Formula, Case, Theory, Remark, Result
initially clean AlN(10-10) with 3.2 adsorbed HBr molecules per nm², "reaction HBr(g) → HBr(surface, split or whole), periodic surface cell, 0.93 nm² in area", RPBE//r²SCAN+rVV10, not checked against measurements, "integral reaction energy at this coverage, averaged from zero coverage -2.89 eV; mean energy change of the reaction on going from 2.2 nm⁻² to this coverage -2.63 eV"
"hydroxylated β-Ga2O3(010) surface (5.8 terminal OH nm⁻², 5.8 bridging OH nm⁻²) after substitution of Br for 5.8 OH nm⁻²", "reaction OH(surface) + HBr(g) → Br(surface) + H2O(g), periodic surface cell, 1.37 nm² in area", HSE06//r²SCAN+rVV10, not checked against measurements, "integral reaction energy at this coverage, averaged from zero coverage -0.42 eV; mean energy change of the reaction on going from 2.9 nm⁻² to this coverage -0.19 eV"
initially pristine α-Al2O3(0001) after substitution of 2 Cl for each of 0.7 O atoms per nm², "reaction O(surface) + 2 HCl(g) → 2 Cl(surface) + H2O(g), periodic surface cell, 1.37 nm² in area", RPA@PBEsol//r²SCAN+rVV10, not checked against measurements, "integral reaction energy at this coverage, averaged from zero coverage -1.54 eV"
"initially bare Si(100), with buckled dimers (p(2×2)), after adsorbing 5.1 HF per nm²", "reaction HF(g) → HF(surface, split or whole), 1.18 nm² cell", rev-vdW-DF2//r²SCAN+rVV10, "r2SCAN+rVV10 missed its lab check on metals; a rebuilt layer, which a real surface needn't reach", "integral reaction energy at this coverage, averaged from zero coverage -2.43 eV; mean energy change of the reaction on going from 3.4 nm⁻² to this coverage -1.56 eV"
clean rutile SnO2(110) surface after O → 2 Cl exchange at 7.0 O sites per nm², "reaction O(surface) + 2 HCl(g) → 2 Cl(surface) + H2O(g), periodic surface cell, 1.29 nm² in area", HSE06//r²SCAN+rVV10, "not checked against measurements; a rebuilt layer, which a real surface needn't reach; sensitive to the slab's thickness", "integral reaction energy at this coverage, averaged from zero coverage -0.70 eV; mean energy change of the reaction on going from 4.7 nm⁻² to this coverage 0.74 eV"
"initially bare Ge(100), with buckled dimers (p(2×2)), after adsorbing 6.3 Cl per nm²", "reaction 1/2 Cl2(g) → Cl(surface), 1.28 nm² cell", RPBE//r²SCAN+rVV10, r2SCAN+rVV10 missed its lab check on metals, "integral reaction energy at this coverage, averaged from zero coverage -1.74 eV; mean energy change of the reaction on going from 4.7 nm⁻² to this coverage -1.64 eV"
clean Cu(100) surface after uptake of 23.7 O atoms/nm², "reaction H2O(g) → O(surface) + H2(g), periodic surface cell, 1.01 nm² in area", RPBE//r²SCAN+rVV10, "r2SCAN+rVV10 missed its lab check; a rebuilt layer, which a real surface needn't reach; its electronic state is in doubt; r2SCAN+rVV10's magnetism here may be an artefact", "integral reaction energy at this coverage, averaged from zero coverage 1.45 eV"
"rearranged form of amorphous SiO2 with free OH, after adsorbing 4.1 HCl per nm²", "reaction HCl(g) → HCl(surface, split or whole), 1.45 nm² cell", HSE06//r²SCAN+rVV10, "not checked against measurements; a rebuilt layer, which a real surface needn't reach; its edge-sharing tetrahedra may be unusually reactive; one patch of a glass that a learned potential made", "integral reaction energy at this coverage, averaged from zero coverage -0.74 eV; mean energy change of the reaction on going from 2.8 nm⁻² to this coverage -0.47 eV"
clean Al(110) surface after uptake of 1.1 I atoms/nm², "reaction HI(g) → I(surface) + 1/2 H2(g), periodic surface cell, 0.90 nm² in area", rev-vdW-DF2//r²SCAN+rVV10, r2SCAN+rVV10 missed its lab check, "integral reaction energy at this coverage, averaged from zero coverage -1.58 eV"
"β-Si3N4(10-10) after exchange of 2.3 N/nm² for F at a F:N ratio of 3:1, starting from the bare surface", "reaction N(surface) + 3 HF(g) → 3 F(surface) + NH3(g), periodic surface cell, 1.32 nm² in area", RPBE//r²SCAN+rVV10, "not checked against measurements; a rebuilt layer, which a real surface needn't reach", "integral reaction energy at this coverage, averaged from zero coverage -6.60 eV; mean energy change of the reaction on going from 1.5 nm⁻² to this coverage -5.95 eV"
clean Pt(110) surface after uptake of 6.9 Cl atoms/nm², "reaction 1/2 Cl2(g) → Cl(surface), periodic surface cell, 0.87 nm² in area", r²SCAN+rVV10, this method missed its lab check; its electronic state is in doubt; r2SCAN+rVV10's magnetism here may be an artefact, "integral reaction energy at this coverage, averaged from zero coverage -1.93 eV; mean energy change of the reaction on going from 4.6 nm⁻² to this coverage -1.43 eV"
"wurtzite ZnO(0001) hydroxylated with 5.6 bridging OH per nm², after substitution of 5.5 OH per nm² by Cl", "reaction OH(surface) + HCl(g) → Cl(surface) + H2O(g), periodic surface cell, 1.08 nm² in area", RPBE//r²SCAN+rVV10, not checked against measurements; the polar slab has an unscreened field, "integral reaction energy at this coverage, averaged from zero coverage -0.87 eV; mean energy change of the reaction on going from 3.7 nm⁻² to this coverage -0.62 eV"
previously adsorbate-free (-111) face of monoclinic-phase HfO2 in which 0.8 oxygen atoms per nm² have been exchanged for sulfur, "reaction O(surface) + 1/2 S2(g) → S(surface) + 1/2 O2(g), periodic surface cell, 1.31 nm² in area", HSE06//r²SCAN+rVV10, not checked against measurements, "integral reaction energy at this coverage, averaged from zero coverage 1.16 eV"
"(-111) surface of monoclinic ZrO2, bare at first, then loaded with 0.8 HBr per nm²", "reaction HBr(g) → HBr(surface, split or whole), periodic surface cell, 1.33 nm² in area", r²SCAN+rVV10, not checked against measurements, "integral reaction energy at this coverage, averaged from zero coverage -2.25 eV"
"initially bare Si0.5Ge0.5(100), with buckled dimers (p(2×2)), after adsorbing 6.5 F per nm²", "reaction HF(g) → F(surface) + 1/2 H2(g), 1.23 nm² cell", r²SCAN+rVV10, "this method missed its lab check on metals; a rebuilt layer, which a real surface needn't reach; one random arrangement of the alloy", "integral reaction energy at this coverage, averaged from zero coverage -1.69 eV"
clean Mo(110) surface after uptake of 1.2 Cl atoms/nm², "reaction 1/2 Cl2(g) → Cl(surface), periodic surface cell, 0.84 nm² in area", r²SCAN+rVV10, this method missed its lab check, "integral reaction energy at this coverage, averaged from zero coverage -3.27 eV"